Calculated properties

a free-standing (111) film of 4 cation layers cut from rhombohedral (R3) HfO2, indexed on a 5.1 × 5.1 × 5.1 Å cell, bare, faces named by its polarization as cut by r2SCAN+rVV10 (remark: not checked against measurements; the film left that phase as it relaxed, and what it became depends on the search) -> excess stress per surface in the direction of the 7.13 Å cell edge (positive values tensile) 2.66 N/m, surface excess stress per side of the slab, at right angles to the 7.13 Å cell axis (negative if compressive) -0.02 N/m, magnitude of the excess shear force per unit length per face along the 7.13 Å cell edge 0.03 N/m